Formula	Symmetry	System	Theory	Typical Si–Si nearest-neighbor distance [Å]	Typical interatomic distance from silicon to the closest tungsten atom [Å]	Typical interatomic distance from silicon to the closest carbon atom [Å]	Typical W–W nearest-neighbor distance [Å]	Typical interatomic distance from tungsten to the closest carbon atom [Å]	Typical C–C nearest-neighbor distance [Å]
WC	P-6m2	randomly distributed Si_W substitutional defects, 2.9 per 100 lattice sites, or 6% of the W sites	PBEsol	5.26	2.76	2.13	2.82	2.17	2.80